Hg₂CrPaO₆ (R-3, No. 148) was studied in r2SCAN+U, where its net magnetic moment equals 0.00 μB per atom. Within r2SCAN+U, Mn₂Pd₃O₈ (C2/m, No. 12) is found to have a net magnetic moment of 0.00 μB per atom. triclinic cerium pentaphosphate was studied in r2SCAN+U, where its net magnetic moment equals 0.05 μB per atom. MgMn₄Pd₅ (Pmmm, No. 47) was studied in r2SCAN meta-GGA, where its net magnetic moment equals 0.00 μB per atom. RbCeS₂ (R-3m, No. 166) was studied in r2SCAN+rVV10, where its net magnetic moment equals 0.25 μB per atom. SrPdPuO6 (P-31c) was studied in r2SCAN meta-GGA, where its net magnetic moment equals 0.00 μB per atom. SrHgUBr₆ (P-31c, No. 163) was studied in r2SCAN+rVV10, where its net magnetic moment equals 0.22 μB per atom. Li₂AgPtF₈ (Cmmm, No. 65) was studied in r2SCAN meta-GGA, where its net magnetic moment equals 0.00 μB per atom.